DFT results

Formula, Method, Remark, Log10 of the desorption rate constant in s⁻¹ (200 °C), Log10 of the desorption rate constant in s⁻¹ (300 °C), Log10 of the desorption rate constant in s⁻¹ (400 °C)
"AlI3* on Al/Cu-terminated η2-CuAl(001), Miller indices in the b < c < a setting", detailed balance with unit sticking on RPBE//rev-vdW-DF2, the same calculation in rev-vdW-DF2 missed its lab check on binding energies, 2.6, 5.0, 6.8